According to r2SCAN+U+rVV10, W<sub>2</sub>O<sub>2</sub>Te<sub>3</sub>Se<sub>4</sub>Cl<sub>8</sub> (space group Cc, #9) has an enthalpy of formation of -0.8 eV/atom.